We ran r²SCAN on a neutral N monovacancy (VN) in MgZr2N in R3m, No. 160 (28-atom supercell) and found that its DOS within ~0.4 eV of EF is 0.630 states/eV per atom.

When Mo8C3P in P422, No. 89 is calculated with optB88-vdW, the DOS within ~0.4 eV of EF is 0.691 states/eV per atom.

When TaSi2 in P3112 is calculated with OFR2, the DOS within ~0.4 eV of EF is 0.295 states/eV per atom.

When LaCuIn in P31m is calculated with r²SCAN, the DOS within ~0.4 eV of EF is 0.603 states/eV per atom.

We ran r²SCAN on TiNb2V3N6 in P1 and found that its DOS within ~0.4 eV of EF is 0.542 states/eV per atom.

We ran PBEsol on a neutral Mn monovacancy (VMn) in Mn2Zr2CGe2 in I4/mmm, No. 139 (35-atom supercell) and found that its DOS within ~0.4 eV of EF is 0.690 states/eV per atom, its spin polarization P close to the Fermi level is -0.69 %, its net μ_spin per cell is 10.09 μB and its maximum spin magnetic moment on a single atom is 1.055 μB.

We ran BLYP on a neutral Ta monovacancy (VTa) in TaRhCu2 in I-4m2, No. 119 (36-atom supercell) and found that its DOS within ~0.4 eV of EF is 0.473 states/eV per atom.

When Y5Ge2O12 in C2/m, No. 12 is calculated with r²SCAN, the DOS within ~0.4 eV of EF is 0.638 states/eV per atom.